Computed values

| compound | space group | theory | D(E) averaged from about 0.2 eV below to about 0.2 eV above EF [states/eV per atom] |
|---|---|---|---|
| monoclinic strontium magnesium lead oxide (SrMg5Pb2O) | Cm, No. 8 | HSE06 hybrid DFT | 0.189 |